First-principles data

At the r²SCAN+rVV10 level, the reaction O-H* + HfCp(OMe)3 → O-Hf(C5H5)(OMe)2* + MeOH (HfCp(OMe)3 = (cyclopentadienyl)trimethoxohafnium) on OH-terminated wz-CoO(0001), 5.7 bridge-bonded OH per nm², a model for cobalt's native oxide (1.40 nm² cell) (remark: this method missed its lab check on barriers) shows a ΔE‡ relative to the separated reactants of -1.89 eV.
At the r²SCAN+rVV10 level, the reaction Ru(EtCp)2 → C14H17Ru* + H* (by C-H scission; Ru(EtCp)2 = bis(ethylcyclopentadienyl)ruthenium) at a full inhibitor layer of bis(dimethylamino)dimethylsilane (bound by SiMe2(NMe2)2 → SiC6H17N2* + ½ H2; 1.9 per nm²) on pristine Ru(0001) (1.57 nm² cell) (remark: not checked against measurements; an unconfirmed saddle; the inhibitors move aside, over an unknown barrier) shows a ΔE‡ relative to the separated reactants of 0.22 eV, a ΔE‡ (from the adsorbed state) of 1.01 eV and a ΔE‡ shift of the TS level by the inhibitor (inhibited − uninhibited, best site on each) of 2.51 eV.
According to ωB97M-V//r²SCAN+rVV10, the reaction O-H* + RuCp2 → O-Ru(C5H5)* + CpH (RuCp2 = bis(cyclopentadienyl)ruthenium) at a full inhibitor layer of butylphosphonic acid (bound by BuPO3H2 + OH* → PC4H10O3* + H2O; 3.4 per nm²) on a-SiO2 slab with 4.1 surface OH per nm² (1.45 nm² cell) (remark: not checked against measurements; a structure isn't fully relaxed; from a constrained structure, not a true saddle; one patch of a glass that a learned potential made; the slab has a lower form) has a ΔE‡ relative to the separated reactants of 6.10 eV, a ΔE‡ (from the adsorbed state) of 7.01 eV and a ΔE‡ shift of the TS level by the inhibitor (inhibited − uninhibited, best site on each) of 5.29 eV.
At the r²SCAN+rVV10 level, the reaction RuO4 → RuO3* + O* at a full inhibitor layer of methanesulfonic acid (bound by MeSO3H → CH3SO3* + ½ H2; 5.4 per nm²), less one molecule per cell, on pristine Cu(111) (1.48 nm² cell) (remark: not checked against measurements; the inhibitors move aside, over an unknown barrier; the reference layer relaxed to a lower form) shows a ΔE‡ relative to the separated reactants of -1.07 eV, a ΔE‡ (from the adsorbed state) of 0.96 eV, a ΔE‡ shift of the TS level by the inhibitor (inhibited − uninhibited, best site on each) of 1.74 eV and an E(adsorbed products) − E(separated reactants) of -1.43 eV.
At the optB88-vdW//r²SCAN+rVV10 level, the reaction [C2H3O2]* + Ru(tmm)(CO)3 → [C2H3O2]Ru(tmm)(CO)2* + CO (Ru(tmm)(CO)3 = tricarbonyl(trimethylenemethane)ruthenium) at a full inhibitor layer of acetic acid (bound by AcOH → C2H3O2* + ½ H2; 5.6 per nm²) on bare TiN(100) (1.78 nm² cell) (remark: not checked against measurements; from a constrained structure, not a true saddle) shows a ΔE‡ relative to the separated reactants of 3.56 eV and a ΔE‡ (from the adsorbed state) of 4.17 eV.
At the rev-vdW-DF2 on r²SCAN+rVV10 geometries level, the reaction Si-O + NH3 → Si-NH2 + H-O of one molecule with one Si-O bond in amorphous MgSiO3 (lowest found in a search over such bonds) (remark: barely checked against measurements; a learned potential made the glass; probably about 0.2 eV too low, to judge by coupled cluster on molecules; the search is unsure in glasses with a metal; the attacked bond doesn't fully break; a higher saddle may lie on the way) shows a ΔE‡ (relative to the separated gas molecule and glass) of 0.42 eV.
According to r²SCAN+rVV10, the reaction [C5H7O2]* + MoF6 → F* + [C5H7O2]MoF5* at a full inhibitor layer of acetylacetone (enol) (bound by Hacac → C5H7O2* + ½ H2; 2.7 per nm²) on pristine W(110) (1.48 nm² cell) (remark: not checked against measurements; from a constrained structure, not a true saddle; its electronic state is in doubt) has a ΔE‡ relative to the separated reactants of -0.52 eV.
According to optB88-vdW//r²SCAN+rVV10, the reaction Mo(CO)6 → MoC6O6(NH2)* (in which the surface's Si-N bond parts, with what it took from the surface in brackets) at a full inhibitor layer of butanoic acid (bound by nPrCOOH + NH2* → C4H7O2* + NH3; 4.3 per nm²), less one molecule per cell, on a-Si3N4 surface bearing 4.3 NH2 groups and 4.3 NH groups per nm² (1.16 nm² cell) (remark: not checked against measurements; its edge-sharing tetrahedra may be unusually reactive; one patch of a glass that a learned potential made; the slab has a lower form) has a ΔE‡ relative to the separated reactants of 1.05 eV, a ΔE‡ (from the adsorbed state) of 1.87 eV, a ΔE‡ shift of the TS level by the inhibitor (inhibited − uninhibited, best site on each) of 0.15 eV and an E(adsorbed products) − E(separated reactants) of -0.43 eV.
At the r²SCAN on r²SCAN+rVV10 geometries level, the reaction Al-O + HF → Al-F + H-O of one molecule with one Al-O bond in non-crystalline Al2SiO5 (mean over 2 typical bonds) (remark: barely checked against measurements; a learned potential made the glass; probably about 0.2 eV too low, to judge by coupled cluster on molecules; the search is unsure in glasses with a metal; many such bonds gave no path; the molecule may have easier ways to react; a higher saddle may lie on the way; at some sites a higher saddle may lie on the way) shows a ΔE‡ (relative to the separated gas molecule and glass) of 1.09 eV.
At the r²SCAN+rVV10 level, the reaction Hf-N + NH3 → Hf-NH2 + H-N of one molecule with one Hf-N bond in amorphous Hf2Si2O5N2 (at one 2 Å bond picked as typical, with the attacked Hf bonded to 5 O and 1 N, and the leaving N to 2 Si and 1 Hf at angles of 100° and 139° to the bond) (remark: barely checked against measurements; a learned potential made the glass; other bonds change too; probably about 0.2 eV too low, to judge by coupled cluster on molecules; the search is unsure in glasses with a metal; the attacked bond doesn't fully break; a higher saddle may lie on the way) shows a ΔE‡ (relative to the separated gas molecule and glass) of 1.68 eV.
At the rev-vdW-DF2//r²SCAN+rVV10 level, the reaction O-[C5H13O2Si]* + Hf(MeCp)2Me(OMe) → O-Hf(MeCp)2(OMe)* + [C5H13O2Si]Me* (Hf(MeCp)2Me(OMe) = methoxo(methyl)bis(methylcyclopentadienyl)hafnium) at a full inhibitor layer of trimethoxy(propyl)silane (bound by Si(nPr)(OMe)3 + H* → SiC5H13O2* + CH4O; 2.5 per nm²), less one molecule per cell, on a-HfO2 slab with 6.7 surface OH per nm² (1.19 nm² cell) (remark: not checked against measurements; a spectator ligand has slipped on or left its metal; an unconfirmed saddle; one patch of a glass that a learned potential made) shows a ΔE‡ relative to the separated reactants of 1.25 eV and a ΔE‡ (from the adsorbed state) of 2.22 eV.
According to optB88-vdW//r²SCAN+rVV10, the reaction [C6H4N3]* + Mo(CO)6 → [C6H4N3]Mo(CO)5* + CO at a full inhibitor layer of benzotriazole (bound by benzotriazole + OH* → C6H4N3* + H2O; 3.6 per nm²), less one molecule per cell, on a-Al2O3 slab with 7.2 surface OH per nm² (1.11 nm² cell) (remark: not checked against measurements; an unconfirmed saddle; one patch of a glass that a learned potential made; the slab has a lower form) has a ΔE‡ relative to the separated reactants of 0.52 eV and a ΔE‡ (from the adsorbed state) of 1.53 eV.
At the r²SCAN on r²SCAN+rVV10 geometries level, the reaction Si-O + H2O → Si-OH + H-O of one molecule with one Si-O bond in amorphous Na2Si2O5 (at one 1.56 Å bond picked as typical, with the attacked Si bonded to 4 O, and the leaving O to 1 Si and 3 Na at angles of 112°, 113° and 144° to the bond) (remark: barely checked against measurements; a learned potential made the glass; other bonds change too; probably about 0.2 eV too low, to judge by coupled cluster on molecules; the search is unsure in glasses with a metal; the attacked bond doesn't fully break; includes a lasting rearrangement of the glass) shows a ΔE‡ (relative to the separated gas molecule and glass) of 1.23 eV.
At the r²SCAN+rVV10 level, the reaction Si-O + H2O → Si-OH + H-O of one molecule with one Si-O bond in amorphous SiOₓ with x = 1.5 (modelled as Si44O66) (at one 1.64 Å bond picked as typical, with the attacked Si bonded to 4 O, and the leaving O to 2 Si at an angle of 124° to the bond) (remark: barely checked against measurements; the glass is a bond-switching model; probably about 0.2 eV too low, to judge by coupled cluster on molecules; the highest of 2 saddles; a higher saddle may lie on the way) shows a ΔE‡ (relative to the separated gas molecule and glass) of 1.44 eV and a transition-state energy above the molecule's lowest state beside the bond of 2.09 eV.
At the ωB97M-V//r²SCAN+rVV10 level, the reaction Ru(tmm)(CO)3 → Ru(tmm)(CO)2* + CO (Ru(tmm)(CO)3 = tricarbonyl(trimethylenemethane)ruthenium) at a full inhibitor layer of acetylacetone (enol) (bound by Hacac + OH* → C5H7O2* + H2O; 3.0 per nm²) on m-ZrO2(-111) hydroxylated with 4.5 bridging OH nm⁻² (1.33 nm² cell) (remark: not checked against measurements; from a constrained structure, not a true saddle) shows a ΔE‡ relative to the separated reactants of 3.56 eV, a ΔE‡ (from the adsorbed state) of 4.08 eV and a ΔE‡ shift of the TS level by the inhibitor (inhibited − uninhibited, best site on each) of 2.87 eV.
According to ωB97M-V//r²SCAN+rVV10, the reaction O-H* + HfCl4 → O-HfCl3* + HCl at a full inhibitor layer of (dimethylamino)trimethylsilane (bound by SiMe3(NMe2) + H* → SiC3H9* + C2H7N; 2.7 per nm²) on amorphous WO3 with an OH density of 4.1 nm⁻², as a model of native W oxide (1.46 nm² cell) (remark: not checked against measurements; from a constrained structure, not a true saddle; one patch of a glass that a learned potential made; the true top may be higher) has a ΔE‡ relative to the separated reactants of 1.12 eV, a ΔE‡ (from the adsorbed state) of 1.60 eV and a ΔE‡ shift of the TS level by the inhibitor (inhibited − uninhibited, best site on each) of 1.84 eV.
At the r²SCAN+rVV10 level, the reaction O-H* + MoCl5 → O-MoCl4* + HCl on amorphous Si2N2O surface model with NH2, OH and NH groups at respective areal densities of 1.7, 3.4 and 3.4 nm⁻² (1.18 nm² cell) (remark: this method missed its lab check on barriers; its edge-sharing tetrahedra may be unusually reactive; one patch of a glass that a learned potential made; the products lie above the transition state; the saddle may be that of another motion; the slab has a lower form) shows a ΔE‡ relative to the separated reactants of -0.86 eV and a highest barrier measured from an on-path minimum of 1.20 eV.
According to r²SCAN on r²SCAN+rVV10 geometries, the reaction Si-N + H2O → Si-OH + H-N of one molecule with one Si-N bond in amorphous SiN:H containing 20 at.% hydrogen (modeled as Si44N62H26) (mean over 3 typical bonds) (remark: barely checked against measurements; the glass is a bond-switching model; probably about 0.2 eV too low, to judge by coupled cluster on molecules; many such bonds gave no path; at some sites the attacked bond doesn't fully break; at some sites it includes a lasting rearrangement of the glass) has a ΔE‡ (relative to the separated gas molecule and glass) of 2.11 eV.
According to r²SCAN+rVV10, the reaction Mo(NtBu)2(NMe2)2 → Mo(NtBu)(NMe2)2* + NtBu* (Mo(NtBu)2(NMe2)2 = bis(tert-butylimido)bis(dimethylamido)molybdenum) at a full inhibitor layer of bis(dimethylamino)dimethylsilane (bound by SiMe2(NMe2)2 → SiC6H17N2* + ½ H2; 2.0 per nm²), less one molecule per cell, on pristine Mo(110) (1.54 nm² cell) (remark: not checked against measurements; an unconfirmed saddle; the inhibitors move aside, over an unknown barrier) has a ΔE‡ relative to the separated reactants of -1.38 eV, a ΔE‡ (from the adsorbed state) of 0.13 eV and a ΔE‡ shift of the TS level by the inhibitor (inhibited − uninhibited, best site on each) of 3.45 eV.
At the rev-vdW-DF2 on r²SCAN+rVV10 geometries level, the reaction Si-CH3 + H2O → Si-OH + CH4 of one molecule with one Si-CH3 bond in porous OSG low-k dielectric (SiCOH) with Si:CH3 = 3:2 (represented by Si27C18O45H54) (at one 1.84 Å bond picked for a low product, with the attacked Si bonded to 3 O and 1 C, and the leaving C to 3 H and 1 Si at angles of 110°, 111° and 111° to the bond) (remark: barely checked against measurements; the glass is a bond-switching model; probably about 0.2 eV too low, to judge by coupled cluster on molecules) shows a ΔE‡ (relative to the separated gas molecule and glass) of 1.83 eV and a transition-state energy above the molecule's lowest state beside the bond of 1.93 eV.
At the r²SCAN+rVV10 level, the reaction Ti-O + HF → Ti-F + H-O of one molecule with one Ti-O bond in non-crystalline TiO2 (at one 1.88 Å bond picked for a low transition state, with the attacked Ti bonded to 6 O, and the leaving O to 3 Ti at angles of 94° and 131° to the bond) (remark: barely checked against measurements; a learned potential made the glass; probably about 0.2 eV too low, to judge by coupled cluster on molecules; the search is unsure in glasses with a metal; the attacked bond doesn't fully break; a higher saddle may lie on the way) shows a ΔE‡ (relative to the separated gas molecule and glass) of -0.13 eV and a transition-state energy above the molecule's lowest state beside the bond of 0.27 eV.
According to optB88-vdW//r²SCAN+rVV10, the reaction MoO2Cl2 → MoO2Cl* + Cl* on clean CoSi2(111) terminated by a Si-Co-Si trilayer (1.10 nm² cell) (remark: r2SCAN+rVV10 missed its lab check on barriers; a higher saddle may lie on the way; other bonds change too) has a ΔE‡ relative to the separated reactants of -2.44 eV.
At the HSE06-D3(BJ)//r²SCAN+rVV10 level, the reaction O-H* + Ru(tmm)(CO)3 → O-Ru(CO)3(tmm·H)* (Ru(tmm)(CO)3 = tricarbonyl(trimethylenemethane)ruthenium) at a full inhibitor layer of aniline (bound by aniline + OH* → C6H6N* + H2O; 3.9 per nm²), less one molecule per cell, on a-Ta2O5 slab with 4.7 surface OH per nm² (1.27 nm² cell) (remark: not checked against measurements; one patch of a glass that a learned potential made; the slab has a lower form) shows a ΔE‡ relative to the separated reactants of 0.64 eV, a ΔE‡ (from the adsorbed state) of 1.29 eV, a ΔE‡ shift of the TS level by the inhibitor (inhibited − uninhibited, best site on each) of 0.50 eV and an E(adsorbed products) − E(separated reactants) of -0.57 eV.
According to r²SCAN on r²SCAN+rVV10 geometries, the reaction Ge-S + HF → Ge-F + H-S of one molecule with one Ge-S bond in non-crystalline GeS2 (mean over 3 typical bonds) (remark: barely checked against measurements; a learned potential made the glass; probably about 0.2 eV too low, to judge by coupled cluster on molecules) has a ΔE‡ (relative to the separated gas molecule and glass) of 1.09 eV and a transition-state energy above the molecule's lowest state beside the bond of 1.06 eV.